Computed values

H segregated to the Σ3 (111)[11̄0] symmetric tilt GB in body-centred cubic W, interstitial segregant, 2.87 atoms/nm² of boundary | r²SCAN | shortest H-W distance: 2.00 Å | Bader charge of the H solute: -0.44 e | expansion normal to the boundary, relative to the clean one: 0.03 Å